DFT results

1. C9H5ClN2OS in P-1: r²SCAN with spin–orbit coupling valence spin splitting 0.00 meV, valence spin splitting coefficient α 0.00 eV Å, conduction spin splitting 0.00 meV, conduction spin splitting coefficient α 0.00 eV Å
2. germanium monotelluride in Pnma: r²SCAN with spin–orbit coupling valence spin splitting 0.00 meV, valence spin splitting coefficient α 0.00 eV Å, conduction spin splitting 0.00 meV, conduction spin splitting coefficient α 0.00 eV Å
3. Ta3SBr6Cl in P3m1: r²SCAN with spin–orbit coupling valence spin splitting 11 meV, valence spin splitting coefficient α 0.08 eV Å, conduction spin splitting 20 meV, conduction spin splitting coefficient α 0.13 eV Å
4. magnesium nitrate in P-3m1: r²SCAN with spin–orbit coupling valence spin splitting 0.00 meV, valence spin splitting coefficient α 0.00 eV Å, conduction spin splitting 0.00 meV, conduction spin splitting coefficient α 0.00 eV Å
5. C16H18NO3P in P-1: r²SCAN with spin–orbit coupling valence spin splitting 0.00 meV, valence spin splitting coefficient α 0.00 eV Å, conduction spin splitting 0.00 meV, conduction spin splitting coefficient α 0.00 eV Å
6. Cs3GaO3 in C2/m: r²SCAN with spin–orbit coupling valence spin splitting 0.00 meV, valence spin splitting coefficient α 0.00 eV Å, conduction spin splitting 0.00 meV, conduction spin splitting coefficient α 0.00 eV Å
7. Sr2Ca(PO4)2 in R-3m: r²SCAN with spin–orbit coupling valence spin splitting 0.00 meV, valence spin splitting coefficient α 0.00 eV Å, conduction spin splitting 0.00 meV, conduction spin splitting coefficient α 0.00 eV Å
8. Mg2(SO3)(SO4) in P-1: r²SCAN with spin–orbit coupling valence spin splitting 0.00 meV, valence spin splitting coefficient α 0.00 eV Å, conduction spin splitting 0.00 meV, conduction spin splitting coefficient α 0.00 eV Å
9. C17H14O6S in P-1: r²SCAN with spin–orbit coupling valence spin splitting 0.00 meV, valence spin splitting coefficient α 0.00 eV Å, conduction spin splitting 0.00 meV, conduction spin splitting coefficient α 0.00 eV Å
10. SnSeS in Pmn2_1: r²SCAN with spin–orbit coupling valence spin splitting 11 meV, valence spin splitting coefficient α 0.19 eV Å, conduction spin splitting 0.00 meV, conduction spin splitting coefficient α 0.06 eV Å
11. Sr2SeO5 in I4mm: r²SCAN with spin–orbit coupling valence spin splitting 0.00 meV, conduction spin splitting 0.00 meV
12. Fr2AgCl7 in I4/mmm: r²SCAN with spin–orbit coupling valence spin splitting 0.00 meV, valence spin splitting coefficient α 0.00 eV Å, conduction spin splitting 0.00 meV, conduction spin splitting coefficient α 0.00 eV Å
13. magnesium telluride in I4/m: r²SCAN with spin–orbit coupling valence spin splitting 0.00 meV, valence spin splitting coefficient α 0.00 eV Å, conduction spin splitting 0.00 meV, conduction spin splitting coefficient α 0.00 eV Å
14. HgCdGe2O6 in C2/c: r²SCAN with spin–orbit coupling valence spin splitting 0.00 meV, valence spin splitting coefficient α 0.00 eV Å, conduction spin splitting 0.00 meV, conduction spin splitting coefficient α 0.00 eV Å
15. AuAlS2 in Cmme: r²SCAN with spin–orbit coupling valence spin splitting 0.00 meV, valence spin splitting coefficient α 0.00 eV Å, conduction spin splitting 0.00 meV, conduction spin splitting coefficient α 0.00 eV Å
16. Sr3WN4 in Pmn21: r²SCAN with spin–orbit coupling valence spin splitting 0.00 meV, conduction spin splitting 0.00 meV
17. AgGeO(AsO4) in C2/c: r²SCAN with spin–orbit coupling valence spin splitting 0.00 meV, valence spin splitting coefficient α 0.00 eV Å, conduction spin splitting 0.00 meV, conduction spin splitting coefficient α 0.00 eV Å
18. K2Cu2ThS4 in C2/m: r²SCAN with spin–orbit coupling valence spin splitting 0.00 meV, valence spin splitting coefficient α 0.00 eV Å, conduction spin splitting 0.00 meV, conduction spin splitting coefficient α 0.00 eV Å
19. RbYSe2 in R-3m: r²SCAN with spin–orbit coupling valence spin splitting 0.00 meV, valence spin splitting coefficient α 0.00 eV Å, conduction spin splitting 0.00 meV, conduction spin splitting coefficient α 0.00 eV Å
20. Cs2HgTl2Te2 in C2/m: r²SCAN with spin–orbit coupling valence spin splitting 0.00 meV, valence spin splitting coefficient α 0.00 eV Å, conduction spin splitting 0.00 meV, conduction spin splitting coefficient α 0.00 eV Å
21. NaLiPbCl4 in Imma: r²SCAN with spin–orbit coupling valence spin splitting 0.00 meV, valence spin splitting coefficient α 0.00 eV Å, conduction spin splitting 0.00 meV, conduction spin splitting coefficient α 0.00 eV Å
22. CsNa3U4Mo2O20 in P-1: r²SCAN with spin–orbit coupling valence spin splitting 0.00 meV, valence spin splitting coefficient α 0.00 eV Å, conduction spin splitting 0.00 meV, conduction spin splitting coefficient α 0.00 eV Å
23. Ca2InTaO6 in P2_1/c: r²SCAN with spin–orbit coupling valence spin splitting 0.00 meV, valence spin splitting coefficient α 0.00 eV Å, conduction spin splitting 0.00 meV, conduction spin splitting coefficient α 0.00 eV Å
24. CsBS3O11 in P2_1/c: r²SCAN with spin–orbit coupling valence spin splitting 0.00 meV, valence spin splitting coefficient α 0.00 eV Å, conduction spin splitting 0.00 meV, conduction spin splitting coefficient α 0.00 eV Å
25. K(HF)(H2PO4) in P2_1/c: r²SCAN with spin–orbit coupling valence spin splitting 0.00 meV, valence spin splitting coefficient α 0.00 eV Å, conduction spin splitting 0.00 meV, conduction spin splitting coefficient α 0.00 eV Å
26. β-hafnium nitride iodide: r²SCAN with spin–orbit coupling valence spin splitting 0.00 meV, valence spin splitting coefficient α 0.00 eV Å, conduction spin splitting 0.00 meV, conduction spin splitting coefficient α 0.00 eV Å
27. C10H8Cl4N2Zn in P-1: r²SCAN with spin–orbit coupling valence spin splitting 0.00 meV, valence spin splitting coefficient α 0.00 eV Å, conduction spin splitting 0.00 meV, conduction spin splitting coefficient α 0.00 eV Å
28. YBi3V4O16 in C222: r²SCAN with spin–orbit coupling valence spin splitting 4 meV, conduction spin splitting 40 meV
29. TaVIr2Ge2 in Pm: r²SCAN with spin–orbit coupling valence spin splitting 0.00 meV, valence spin splitting coefficient α 0.08 eV Å, conduction spin splitting 0.00 meV
30. BaSrTaN3 in C2/c: r²SCAN with spin–orbit coupling valence spin splitting 0.00 meV, valence spin splitting coefficient α 0.00 eV Å, conduction spin splitting 0.00 meV, conduction spin splitting coefficient α 0.00 eV Å
31. Ca2ZnMoN4 in Pmn2_1: r²SCAN with spin–orbit coupling valence spin splitting 0.00 meV, conduction spin splitting 17 meV
32. Sn2P2S6 in Pc: r²SCAN with spin–orbit coupling valence spin splitting 7 meV, conduction spin splitting 18 meV